Formula	Symmetry	System	Theory	Remark	Result
Mn₂CoSi	I4/mmm, tetragonal	neutral point defect Co_{Si}, 32 atoms/cell	r2SCAN	doubtful: the cell may not be fully relaxed	N(E) within ~0.4 eV of E_F 0.606 states/eV per atom; M_tot per cell 54.52 μB
HfGe	Fm3̄m, cubic	-	r2SCAN	-	a 5.417 angstrom
Cu₂P	-	film, in (111) orientation,, t ≈ 12 Å, outermost Cu atoms replaced with Ir	LDA	-	N(E) within ~0.2 eV of E_F 0.509 states/eV per atom
Ag₅Cu₃	P4mm, tetragonal	point defect Zn_{Cu} (site 1 of 3), site fraction 1/12	r2SCAN	-	ΔE_sub -0.4 eV
LaPdIn	P31m, trigonal	neutral point defect v_{Pd} (next to 6 In and 3 La), 27 atoms/cell	PBEsol	-	N(E) within ~0.4 eV of E_F 0.686 states/eV per atom
Ag₄SnSiS₂Te₄	Cm, monoclinic	-	PBEsol	-	E_form -0.1 eV/atom
layered LiRhO2	R-3m	Na substituting for Li, 1 in 13	HSE06	doubtful: it includes the strain energy of another functional's geometry	ΔE_sub 0.7 eV
Cu2ZnSnS4	I-4	Au substituting for Sn, 1 in 4	r2SCAN	doubtful	ΔE_sub 2.1 eV
monoclinic InNbO₄	-	point defect Ni_{In}, site fraction 1/4	r2SCAN+rVV10	-	M_tot per cell 3 μB; maximum site-projected spin moment 1.997 μB
NaGaO₂	Pna2₁, orthorhombic	-	PBEsol+D3	-	calculated minimum direct band gap 2.961 eV
Hf₃Te₂	I4/mmm, tetragonal	point defect Sn_{Hf} (10-fold site), site fraction 1/15	optB86b-vdW	doubtful: it includes the strain energy of another functional's geometry	ΔE_sub 0.8 eV
BaAuZn₂Si	I4mm, tetragonal	(100) face, 8.8 Å thick film	HSE06	-	work function 3.4 eV
TiVCoAl	F4̄3m, cubic	-	r2SCAN+rVV10	doubtful	electron effective mass 2.23 m₀
TaMo₂Si₆	C2/m, monoclinic	(100) face, 11.8 Å thick film	BEEF-vdW	-	work function 5.0 eV
NaC₂O₂	P2₁/c, monoclinic	neutral point defect v_{Na}, pure-element reservoirs, 40-atom supercell	HSE06	doubtful: it includes the strain energy of another functional's geometry	formation energy E_f 4.3 eV
Fe₃Ge	Pm3̄m, cubic	point defect Ni_{Fe}, site fraction 1/24	PBEsol	-	ΔE_sub -0.2 eV